DFT results

Compound & Space group & Case & Theory & Remark & Result \\
\hline
CuCd3O4 & C2/m & - & r2SCAN+U & - & cell volume per atom 12.4 Å3/atom \\
Sr2Al2O5 & Ima2 & - & r2SCAN meta-GGA & - & calculated density 4.59 g/cm³; energy relative to competing phases 52 meV/atom; E_coh per atom 5.99 eV/atom \\
LiLuPtSn & F-43m & - & r2SCAN+rVV10 & - & compression modulus 114 GPa \\
Rb4K2CdP2Te & R-3m & - & HSE06 hybrid DFT & - & calculated smallest direct band-gap energy Eg,dir 1.67 eV; calculated Eg (with SOC) 1.52 eV \\
monoclinic Au3HSe2O8 & C2/m, No. 12 & - & HSE06 hybrid DFT & - & calculated smallest direct band-gap energy Eg,dir 2.84 eV \\
monoclinic Ni2AuF6 (nickel gold fluoride) & P2_1/c, No. 14 & - & r2SCAN+U & - & heat of formation -1.79 eV/atom \\
monoclinic Ca3ScAlSb4 (calcium scandium aluminum antimonide) & C2, No. 5 & - & r2SCAN meta-GGA & - & cell volume per atom 31.2 Å3/atom \\
Ni5Pt2 & C2/m & (112) surface & r2SCAN meta-GGA & - & work function φ 4.96 eV \\
monoclinic MgGa2TiO6 (magnesium gallium titanium oxide) & P2/c, No. 13 & - & r2SCAN+rVV10 & - & heat of formation -2.70 eV/atom \\
tetragonal intermetallic Mn3Cu2 & I4/mmm, No. 139 & (001) slab & r2SCAN meta-GGA & - & surface energy γ 1.91 J/m^2 \\
triclinic SnPO3Cl3 & P-1, No. 2 & - & r2SCAN meta-GGA & the crystal is unstable & decomposition energy per O2 released 5.61 eV per molecule \\
rhombohedral intermetallic UZrMo4 & R3m, No. 160 & - & r2SCAN meta-GGA & - & heat of formation 0.18 eV/atom \\
orthorhombic Sc7Ni3P3S5 & Pmm2, No. 25 & - & r2SCAN meta-GGA & - & heat of formation -1.72 eV/atom \\
RuCuZn2 & I4/mmm & (001) surface & r2SCAN meta-GGA & - & work function φ 4.51 eV \\
tetragonal KNiO2 (potassium nickel oxide) & P4_12_12, No. 92 & - & HSE06 hybrid DFT & - & cell volume per atom 15.4 Å3/atom \\
orthorhombic Li2Co(PO4)F & Pnma, No. 62 & - & r2SCAN+U & - & calculated smallest direct band-gap energy Eg,dir 3.62 eV \\